First-principles data

NiAuSn2 [P-3m1]
functional: MACE-MPA-0 (machine-learned potential)
V/N: 20.4 Å^3/atom

hexagonal TaNbN2 [P-6]
functional: PBEsol
DOS near E_F (about ±0.4 eV): 0.118 states/eV per atom